DFT results

PET-OMAD-S (machine-learned potential) run on InAl2 (P-3m1), Cd substituting for Al, 1 in 18 finished: ΔE_sub = 0.06 eV
SOGGA run on LaPdAuIn (R3m), Cd substituting for Au, 1 in 8 (remark: doubtful: it includes the strain energy of another functional's geometry) finished: ΔE_sub = 0.66 eV
PET-OMat-S (machine-learned potential) run on Ag2InZn (I4/mmm, no. 139), cadmium substitutional on silver (Cd_Ag), on 1 of 16 sublattice sites finished: ΔE_sub = 0.19 eV
vdW-DF-C09 run on Sc2Ag3 (I4/mmm), Cd substituting for Ag (next to 9 Ag and 5 Sc), 1 in 15 (remark: doubtful: it includes the strain energy of another functional's geometry) finished: ΔE_sub = 0.02 eV
rev-vdW-DF2 run on Al3Pt2 (P-3m1, no. 164), tantalum substitutional on aluminum (Ta_Al) (6-fold site), on 1 of 18 sublattice sites (remark: doubtful: it includes the strain energy of another functional's geometry) finished: ΔE_sub = 2.18 eV
PBEsol run on TlSe-type indium monotelluride, calcium substitutional on indium (Ca_In) (10-fold site), on 1 of 16 sublattice sites (remark: doubtful: the cell's symmetry or starting geometry may have kept it from a lower structure) finished: ΔE_sub = -2.42 eV
PET-OMat-S (machine-learned potential) run on Ga6PdRu5 (C2/m, no. 12), lead substitutional on gallium (Pb_Ga) (next to 6 Ga, 1 Pd and 7 Ru), on 1 of 12 sublattice sites finished: ΔE_sub = 2.03 eV
PBEsol run on Cu2GeS3 (Imm2), Br substituting for S (next to 2 Cu and 2 Ge), 1 in 15 finished: ΔE_sub = 0.88 eV
PET-MAD-S 1.6 (machine-learned potential) run on CaCdPH (P63mc), Lu substituting for Ca, 1 in 8 finished: ΔE_sub = 0.21 eV
MACE-MPA-0 (machine-learned potential) run on Pb7S5Se2 (C2/m), Sn substituting for Pb (site 1 of 4), 1 in 21 finished: ΔE_sub = 0.32 eV
PBEsol run on MgC2 (P42/mnm), Ge substituting for Mg, 1 in 16 finished: ΔE_sub = 3.93 eV
MACE-MPA-0 (machine-learned potential) run on Ruddlesden–Popper O7Sr3Ti2, bismuth substitutional on strontium (Bi_Sr) (12-fold site), on 1 of 6 sublattice sites finished: ΔE_sub = 4.82 eV
HSE06 run on P4PtSi4 (P1, no. 1), gallium substitutional on silicon (Ga_Si) (site 4 of 4), on 1 of 16 sublattice sites finished: ΔE_sub = -0.14 eV
LDA run on CuPd2 (I4/mmm, no. 139), silver substitutional on copper (Ag_Cu), on 1 of 9 sublattice sites (remark: doubtful: it includes the strain energy of another functional's geometry) finished: ΔE_sub = 0.48 eV
r2SCAN run on NbRu2RhAl2 (P4mm), Au substituting for Ru (8-fold site), 1 in 8 (remark: doubtful) finished: ΔE_sub = 0.73 eV
PET-OMAD-S (machine-learned potential) run on BaCN2 (R-3c), Ca substituting for Ba, 1 in 12 finished: ΔE_sub = -0.17 eV
MS-PBEl run on AlAsIn3Sb3 (P3m1, no. 156), tin substitutional on aluminum (Sn_Al), on 1 of 4 sublattice sites (remark: doubtful: it includes the strain energy of another functional's geometry) finished: ΔE_sub = 0.61 eV
MACE-MPA-0 (machine-learned potential) run on Cd2Zn3O5 (Imm2), La substituting for Cd, 1 in 6 finished: ΔE_sub = -4.65 eV
vdW-DF2 run on AgCo2Ni (P4/mmm, no. 123), aluminum substitutional on nickel (Al_Ni), on 1 of 8 sublattice sites (remark: doubtful: it includes the strain energy of another functional's geometry) finished: ΔE_sub = -1.05 eV
r2SCAN+SOC run on Sc12TiAl3 (P4/mmm), La substituting for Sc (site 1 of 5), 1 in 24 (remark: doubtful: it includes the strain energy of another functional's geometry) finished: ΔE_sub = 0.30 eV
BEEF-vdW run on MoO12Y6 (R-3, no. 148), selenium substitutional on oxygen (Se_O) (next to 4 Y), on 1 of 36 sublattice sites (remark: doubtful: it includes the strain energy of another functional's geometry) finished: ΔE_sub = 5.75 eV
LDA run on ε-indium monoselenide, aluminum substitutional on indium (Al_In) (site 2 of 2), on 1 of 16 sublattice sites (remark: doubtful: it includes the strain energy of another functional's geometry) finished: ΔE_sub = -0.42 eV
optB88-vdW run on Pt2S3Se3Zr (P3m1, no. 156), tellurium substitutional on selenium (Te_Se) (site 2 of 3), on 1 of 12 sublattice sites (remark: doubtful: it includes the strain energy of another functional's geometry) finished: ΔE_sub = 0.24 eV
HSE06 run on IrPt2Zr (P4/mmm, no. 123), sodium substitutional on zirconium (Na_Zr), on 1 of 8 sublattice sites finished: ΔE_sub = 4.42 eV
MACE-MPA-0 (machine-learned potential) run on HgO6PdRh2 (Cmmm, no. 65), arsenic substitutional on oxygen (As_O) (2-fold site), on 1 of 18 sublattice sites finished: ΔE_sub = 2.58 eV
MACE-MPA-0 (machine-learned potential) run on ordered Ge0.125Si0.875 (R3m, no. 160), indium substitutional on silicon (In_Si) (site 12 of 14), on 1 of 42 sublattice sites finished: ΔE_sub = 1.02 eV
HSE06 run on Ga12Sc3Zr (P4/mmm, no. 123), niobium substitutional on scandium (Nb_Sc) (site 2 of 2), on 1 of 6 sublattice sites finished: ΔE_sub = 1.41 eV
PBEsol run on AuNiSbSn (P3m1, no. 156), gallium substitutional on tin (Ga_Sn), on 1 of 9 sublattice sites finished: ΔE_sub = 0.06 eV
r2SCAN run on ordered Hf0.5Ti0.5Ga (P4/mmm, no. 123), tungsten substitutional on hafnium (W_Hf), on 1 of 8 sublattice sites finished: ΔE_sub = 1.22 eV
PBEsol run on Al3RuSc3Sn2 (P-62m, no. 189), tungsten substitutional on scandium (W_Sc), on 1 of 9 sublattice sites finished: ΔE_sub = 3.21 eV
GAM run on BGa3P4 (P-4m2, no. 115), mercury substitutional on gallium (Hg_Ga) (site 2 of 2), on 1 of 12 sublattice sites finished: ΔE_sub = 2.52 eV
PET-OMat-S (machine-learned potential) run on Ti4Ni3 (R-3), Mn substituting for Ti (site 1 of 3), 1 in 16 finished: ΔE_sub = -1.09 eV